Simulation summary

DFT-HSE06 gives the scandium molybdenum nitride ScMoN<sub>3</sub> (Ama2) a calculated band gap of 1.7 eV.

LMBJ gives the lithium ruthenium fluoride LiRuF<sub>6</sub> (P312) ((11-20) plane strained biaxially by +3%) a largest spin moment on one atom of 2.381 μB.

DFT (LDA) predicts that Mg3PdZn2 (P4/mmm) has a density of states within about 0.2 eV of the Fermi level of 0.284 states/eV per atom.

DFT-PBEsol predicts that hexagonal InGaO<sub>3</sub> (remark: without LO-TO splitting) has a highest zone-center phonon frequency of 649 cm-1.